First-principles data

Calculations on the reaction SiMe(NMe2)3 → C7H20N3Si* + H* (by C-H scission; SiMe(NMe2)3 = tris(dimethylamino)(methyl)silane) on bare Mo(110) (1.12 nm² cell) with RPBE//r²SCAN+rVV10 (remark: r2SCAN+rVV10 missed its lab check on barriers) yield a reaction barrier from the adsorbed state of 0.09 eV and an apparent barrier (transition state vs. separated reactants) of 1.36 eV.